r2SCAN+D3(BJ)-ATM predicts that cubic spinel Zn2GeO4 [Fd-3m] has a formation energy of -1.73 eV per atom.

r2SCAN meta-GGA gives monoclinic RbVI6 [#12] (remark: doubtful: it relaxed to a cell whose proportions differ from the given one's by over 8%) a formation energy of -0.86 eV per atom.

Experimentally, Nb2O5 (phase not stated) has a formation enthalpy of -1940 kJ/mol (298 K). HSE06+D3(BJ) predicts that orthorhombic Nb2O5 [#59] has a formation energy of -2.66 eV per atom.

optB86b-vdW gives Ga2ZnGeO6 [R3] a formation energy of -1.90 eV per atom.

HSE06 hybrid DFT gives monoclinic TaAu5 [#12] a formation energy of 0.04 eV per atom.

HSE06 hybrid DFT gives PtAs [P-3m1] (remark: doubtful: it includes the strain energy of another functional's geometry) a formation energy of -0.46 eV per atom.

PET-MAD-S 1.6 (machine-learned potential) gives monoclinic In4Ga2AlAsSb6 [#8] a formation energy of -0.25 eV per atom.

LAK gives orthorhombic TaNb2CN2 [#38] (remark: doubtful: it includes the strain energy of another functional's geometry) a formation energy of -0.94 eV per atom.

r2SCAN meta-GGA predicts that tetragonal TiMoNiAu [#99] has a formation energy of -0.14 eV per atom.

HSE06 hybrid DFT predicts that orthorhombic WAu [#67] has a formation energy of 0.29 eV per atom.

BEEF-vdW predicts that orthorhombic SrAu2PdGe [#44] has a formation energy of -0.53 eV per atom.

r2SCAN meta-GGA predicts that rhombohedral PbSnSSe [#166] has a formation energy of -0.54 eV per atom.